When interstitial H in Sr3SiO (Pnma) is calculated with DD-RSH-CAM (remark: further charges may be stable), the transition level (+1/−1) above E_v is 0.59 eV and the transition level (+1/−1) below E_c is 0.06 eV.

We ran r²SCAN with HSE06 band edges on the Si_N defect in zinc-blende GaN and found that its transition level (+3/+1) above E_v is 0.69 eV and its transition level (+3/+1) below E_c is 2.32 eV.